Calculated properties

Formula	Space group	Case	Functional	Remark	Energy of formation [eV]
CoNi$_2$S$_4$	I4$_1$/amd	neutral Ni vacancy, 28-atom host supercell, chemical potentials taken from the elemental phases	DFT (PBE)	-	2.13
wurtzite magnesium monoxide	-	neutral interstitial Li, 48-atom supercell, O-rich conditions	optB88-vdW	doubtful: it includes the strain energy of another functional's geometry	1.71
yttrium indate (YInO$_3$)	R32	neutral O vacancy (site 2 of 2), 30-atom host supercell, chemical potentials taken from the elemental phases	MACE-MPA-0+D3(BJ) (machine-learned potential)	-	4.61
ordered Hf$_{0.5}$Zr$_{0.5}$N	I4$_1$/amd	neutral Zr vacancy, 32-atom host supercell, chemical potentials taken from the elemental phases	r2SCAN meta-GGA	doubtful: it includes the strain energy of another functional's geometry	2.27
tantalum diarsenide (TaAs$_2$)	C2/m	neutral Ta vacancy, 36-atom supercell, As-rich conditions	DFT (PBE)	doubtful: it includes the strain energy of another functional's geometry	2.31
tantalum disulphide (TaS$_2$)	-	neutral S vacancy in a sheet, 36-atom supercell, S-rich conditions	r2SCAN meta-GGA	doubtful	2.02
rutile tin(IV) oxide	-	neutral Sn vacancy, 24-atom supercell, Sn-rich conditions	DFT (PBEsol)	-	12.62
cubic Laves phase Mg$_2$Pr	-	neutral Mg-on-Pr antisite, 24-atom supercell, Mg-rich conditions	r2SCAN meta-GGA	doubtful	0.17
AgAl	R-3m	neutral Ag-on-Al antisite, 32-atom cell, Al-rich	DFT-LDA	doubtful: it includes the strain energy of another functional's geometry	0.02
C15 yttrium dialuminide	-	neutral Al vacancy, 24-atom supercell, Y-rich conditions	DFT (PBEsol)	-	1.39
AlGaO$_3$	R3m	neutral Al vacancy (6-fold site), 40-atom host supercell, chemical potentials taken from the elemental phases	DFT (PBEsol)	-	11.12
hexagonal gallium mononitride	-	neutral interstitial F, +1% biaxial (0001) strain, 36-atom supercell, N-rich conditions	PET-MAD-S 1.6 (machine-learned potential)	-	0.30